DFT results

trigonal HgCd2S2Se (P3m1), substitutional In impurity at the Cd site (next to 3 S and 1 Se), 25% In-doped by WC (remark: doubtful) => total magnetic moment per cell 0.000 μ_B, largest local spin magnetic moment μ_spin 0.000 μ_B
GaAlO3 (R-3), (0001) surface, 13.4 Å film by WC (remark: doubtful: it includes the strain energy of another functional's geometry) => surface energy per unit area 1.54 J/m^2